DFT results

Calculations on a (010)-oriented Tm₂Pt surface (space group Pnma, orthorhombic) with r2SCAN yield a surface formation energy of 1.2 J/m2.
With r2SCAN, we obtain for a (100)-oriented Na₂MgSnSi₄O₁₂ surface (space group C2, monoclinic) a surface formation energy of 1.4 J/m2.
With r2SCAN, we obtain for a (202̄1)-oriented ThCo₂Be₃Al₆ surface (space group P6/mmm, hexagonal) (spin polarisation off) a surface formation energy of 1.7 J/m2.
Calculations on a (001)-oriented NaBeAsO₄ surface (space group I4̄, tetragonal) with r2SCAN yield a surface formation energy of 1.0 J/m2.